{"compound": "Y2BiFeO7", "space_group": "Imma", "method": "DFT-HSE06", "calculated energy gap [eV]": 1.93}
{"compound": "KAgTiBr6", "space_group": "P-31c", "method": "DFT-HSE06", "calculated energy gap [eV]": 2.08}
{"compound": "IrN4Zr6", "space_group": "Cmcm", "method": "DFT-HSE06", "calculated energy gap [eV]": 0.00}
{"compound": "Au3P7Sn", "space_group": "P21/m", "method": "DFT-HSE06", "calculated energy gap [eV]": 0.47}
{"compound": "FeMg2O6Ru", "space_group": "R3", "method": "GW (G₀W₀@r²SCAN)", "calculated energy gap [eV]": 1.87}
{"compound": "PdSnTi", "space_group": "P63/mmc", "method": "DFT-r2SCAN", "calculated energy gap [eV]": 0.00}
{"compound": "Ge2MgO6Sr", "space_group": "C2/c", "method": "DFT-r2SCAN", "calculated energy gap [eV]": 3.86}
{"compound": "NY3Zn", "space_group": "Cmcm", "method": "DFT-r2SCAN", "calculated energy gap [eV]": 0.00}
{"compound": "PbCu2(SeO3)2Br2", "space_group": "Cmcm", "method": "DFT-HSE06", "calculated energy gap [eV]": 2.76}
{"compound": "Ba2H6Os", "space_group": "Fm-3m", "method": "DFT-HSE06", "calculated energy gap [eV]": 3.10}
{"compound": "KO6UW", "space_group": "Imma", "method": "r²SCAN+U", "calculated energy gap [eV]": 1.56}
{"compound": "Bi2MgTiO6", "space_group": "P4mm", "method": "DFT-HSE06", "calculated energy gap [eV]": 2.34}